Calculated properties

Task: estimate the PBEsol on HSE06 geometries result for an O-site vacancy next to a Si substitutional on Zr (V_O–Si_Zr) in monoclinic zirconium dioxide (space group P21/c) (charge +1, spin 1/2, on the O site with 3 Zr at a mean 2.09 Å, about C1 symmetry, nucleus: Zr with 6 O at 2.03 to 2.29 Å, with the most spin) (remark: hardly checked against measurements for such a metal; this charge is never the stable one; much of the isotropic part may be the PAW potential's error; the isotropic part is numerically unsure by about 3 MHz; the orbital term is left out, and may be large; the isotropic part lacks core polarization).
Answer: ⁹¹Zr isotropic hyperfine coupling constant -120 MHz